{"compound": "BaTlSiH", "space_group": "P3m1", "system": "(11-20) surface, 6.8 Å film", "method": "GGA-PBEsol", "E_vac − E_VBM [eV]": 3.80}